r2SCAN+rVV10 run on NH2/NH3-terminated AlN(0001) (3:1, one ligand on every top Al) after NH2-to-Br exchange at 9.0 sites/nm², lateral cell area of 1.00 nm² (remark: a rebuilt layer, which a real surface needn't reach; the polar slab has an unscreened field) finished: back-bond scission count per cell = 3
r2SCAN+rVV10 run on Al(100) surface carrying 3.1 adsorbed fluorine atoms per nm², with no termination before adsorption, lateral cell area of 1.27 nm² (remark: a rebuilt layer, which a real surface needn't reach) finished: back-bond scission count per cell = 8